Simulation summary

Within r²SCAN+rVV10, Ga substituting for Mn (GaMn) (7-fold site) in MnSe (manganese selenide) (Pmm2) (1 in 12) (remark: doubtful: it includes the strain energy of another functional's geometry) is found to have a substitution energy E<sub>sub</sub> of 1.70 eV.

Within r²SCAN, Pb substituting for Si (PbSi) (5-fold site) in CaCu<sub>4</sub>Si<sub>3</sub> (calcium copper silicide) (P4/mmm) (1 in 12) is found to have a cell length a of 4.062 Å, a cell length c of 7.598 Å, a ⟨d<sub>NN</sub>⟩ (dopant site, 5-fold coordination) of 2.768 Å and a volumetric strain based on volume per atom of 3.476 %.

Li<sub>2</sub>MnF<sub>5</sub> (lithium manganese fluoride) (C2/c) was studied in r²SCAN+rVV10, where its largest local magnetic moment (spin contribution) equals 3.422 μ_B.

Within AM05, the (11-20) face of Rb<sub>3</sub>K<sub>2</sub>AgSb<sub>2</sub> (rubidium potassium silver antimonide) (R-3m) (9.1 Å film) is found to have an electron affinity χ of 1.87 eV.

Within HSE06, neutral Mo on the Si site (MoSi) in TiMoSi (titanium molybdenum silicide) (Pnma) (24-atom cell) is found to have a density of electronic states g(E) within roughly 0.4 eV on either side of the Fermi level of 0.438 states/eV per atom.

Within HSE12, Ce substituting for La (CeLa) in MgLa<sub>2</sub>Si<sub>2</sub> (magnesium lanthanum silicide) (P4/mbm) (1 in 12) is found to have a density of electronic states g(E) within roughly 0.4 eV on either side of the Fermi level of 0.255 states/eV per atom, a spin polarisation of the electronic states near the Fermi level of 0.52 %, a net magnetic moment of the simulation cell (spin only) of 1.042 μ_B and a largest local magnetic moment (spin contribution) of 0.998 μ_B.

Within r²SCAN, the (101) face of SrCoZnP (strontium cobalt zinc phosphide) (P4/nmm) (7.0 Å film) is found to have a WF of 3.02 eV.

Within LDA, Pb substituting for Al in In3AlPAs3 (Pm) (1 in 4) (remark: doubtful: it includes the strain energy of another functional's geometry) is found to have a substitution energy E<sub>sub</sub> of 1.56 eV.

The (110) face of half-Heusler BiPdYb (11.7 Å film) was studied in BLYP (remark: doubtful), where its density of electronic states g(E) within roughly 0.2 eV on either side of the Fermi level equals 0.729 states/eV per atom.

The (010) face of Ca<sub>6</sub>SeTe<sub>5</sub> (C2/m) (19.8 Å film) was studied in PBEsol, where its valence band maximum below the vacuum level equals 4.39 eV.

Ti<sub>5</sub>MoSe<sub>8</sub> (titanium molybdenum selenide) (P-1) (close pair) was studied in r²SCAN, where its shortest Mo–Mo distance equals 2.821 Å.

Within PBEsol, a neutral Pt-on-Zn antisite (5-fold site) in Sr2PtZn3Ga4 (P-4m2) (30-atom cell) is found to have a density of electronic states g(E) within roughly 0.4 eV on either side of the Fermi level of 0.438 states/eV per atom.

TiAu4 (I4/m) was studied in HSE06, where its volume per atom equals 16.9 A^3/atom.

Within HSE06, the (10-10) face of BaIrO<sub>3</sub> (barium iridium oxide) (P6<sub>3</sub>mc) (19.8 Å film) (remark: doubtful: it includes the strain energy of another functional's geometry) is found to have a surface energy of 0.42 J/m2.

Within LDA, the Nb-Au-Zn-Ni compound Nb<sub>2</sub>Au<sub>12</sub>ZnNi (I4/mmm) is found to have a density of electronic states g(E) within roughly 0.4 eV on either side of the Fermi level of 0.981 states/eV per atom.

Within r²SCAN, NaLiTa<sub>2</sub>S<sub>4</sub> (sodium lithium tantalum sulfide) (P-3m1) is found to have a reciprocal of the direction-averaged inverse hole effective mass of 0.574 m0.

the Nb-V-Mo-Mn compound Nb<sub>5</sub>VMoMn (Amm2) was studied in r²SCAN, where its volume per atom equals 16.2 A^3/atom.

Within r²SCAN, Sc2Ti2Ir3 (C2/m) is found to have a density of electronic states g(E) within roughly 0.4 eV on either side of the Fermi level of 0.396 states/eV per atom.

Within r²SCAN, the (101) face of Ta-W compound Ta<sub>4</sub>W<sub>5</sub> (I4/mmm) (12.1 Å film) is found to have a WF of 3.94 eV.

The (001) face of NaCdAs (sodium cadmium arsenide) (Pnma) (16.0 Å film) was studied in r²SCAN+rVV10+SOC (remark: doubtful: it includes the strain energy of another functional's geometry), where its surface energy equals 0.63 J/m2.

Within PBEsol+D3(BJ), Au substituting for Cu (AuCu) in Cu-In compound CuIn<sub>5</sub> (I4/mcm) (1 in 4) is found to have a density of electronic states g(E) within roughly 0.4 eV on either side of the Fermi level of 0.386 states/eV per atom.

Within PET-OMat-S (machine-learned potential), a neutral vacant Cu site (VCu) (10-fold site) in Y-Ni-Cu compound YNi<sub>4</sub>Cu<sub>8</sub> (C2/m) (26-atom cell, from the pure elements) is found to have a formation enthalpy of 1.30 eV.

A sheet of InGeS3 was studied in r²SCAN, where its valence band maximum below the vacuum level equals 6.60 eV.

Within PBEsol, a neutral Hf interstitial in Hf3B2Bi (P63/mmc) (36-atom cell, from the pure elements) is found to have a formation enthalpy of 5.28 eV.

Within SOGGA, the (110) surface of SrNiIn4 (Cmcm) (4.3 Å film) is found to have a WF of 3.57 eV.

Within r²SCAN, the (10-10) surface of Fe2Rh3Cu (P-3m1) (7.2 Å film) is found to have a calculated E<sub>g</sub> of 0.00 eV.

Within LDA, Nb substituting for Mo (site 2 of 4) in Ta2Mo3 (P4/mmm) (16.7% Nb) is found to have a density of electronic states g(E) within roughly 0.4 eV on either side of the Fermi level of 0.755 states/eV per atom.

A neutral He interstitial in Cs2LiMnH6 (P-3) (30-atom cell) was studied in HSE06, where its calculated occupied-unoccupied gap equals 2.902 eV, its net magnetic moment of the simulation cell (spin only) equals 6 μ_B and its largest local magnetic moment (spin contribution) equals 2.142 μ_B.

A neutral vacant Li site (VLi) (next to 4 Ga and 4 Li) in Li-Rh-Ga compound Li<sub>2</sub>RhGa (F-43m) (32-atom cell) was studied in PBEsol, where its density of electronic states g(E) within roughly 0.4 eV on either side of the Fermi level equals 0.334 states/eV per atom.

Within r²SCAN+rVV10, the (10-11) surface of BaGa2Ge2 (P-3m1) (10.0 Å film) is found to have a density of electronic states g(E) within roughly 0.2 eV on either side of the Fermi level of 0.104 states/eV per atom.

The (001) face of Ti-Sn compound Ti<sub>2</sub>Sn (Pnma) (8.6 Å film) was studied in r²SCAN, where its mean distance to the closest neighbouring atom equals 2.808 Å, its vertical distance between the film's topmost and bottommost nuclei equals 7.174 Å and its shortest interatomic contact equals 2.749 Å.

Ag<sub>3</sub>Hg<sub>2</sub>LiSe<sub>8</sub>Si<sub>2</sub> (P1) was studied in PET-MAD-S 1.6 (machine-learned potential), where its shear sound speed (polycrystalline) equals 1.466 km s⁻¹ and its Debye temperature from elastic wave velocities equals 167.3 K.